Simulation summary

formula, system, theory, remark, result
"near-interface V_N, Si3N4 on the polar faces of Al0.25Ga0.75N", "in Al0.25Ga0.75N, 1.4 Å from the metal-polar Al0.25Ga0.75N(0001)/Si3N4 interface (no. 1)", HISS, one site in one model; a metastable level in HSE06; the same calculation in HSE06 missed its lab check, "ε(+3/+2) − E_VBM, Al0.25Ga0.75N 1.18 eV; ε(+2/+1) − E_VBM, Al0.25Ga0.75N 0.99 eV"
N vacancy close to the Al0.25Ga0.75N(0001)/Al2O3 interface, "Al0.25Ga0.75N (000-1) N-face against Al2O3, interface 2, 0.9 Å into Al0.25Ga0.75N, site bonded to 1 Al + 3 Ga", HSE06, one site in one model; a metastable level; this method missed its lab check, "ε(+2/+1) − E_VBM, Al0.25Ga0.75N 1.00 eV; thermodynamic transition level (+2/+1), energy below the conduction band edge of Al0.25Ga0.75N 2.72 eV; (+2/+1) charge transition level above the VBM of amorphous Al2O3 2.03 eV; Ec − E(+2/+1), amorphous Al2O3 3.41 eV"